## solid Re(C9H18N)O3 (C9H18N has SMILES CC1(C)CCCC(C)(C)[N-]1), crystalline molecular solid, Pnma symmetry, primitive-cell Z = 4
rev-vdW-DF2 results
average Re-O bond distance: 1.739 angstrom
average Re-N bond distance: 1.923 angstrom
minimum intermolecular O–H distance: 2.35 angstrom
shortest intermolecular H···H distance: 2.18 angstrom
shortest intermolecular C···C distance: 3.34 angstrom
minimum intermolecular Re–O distance: 3.45 angstrom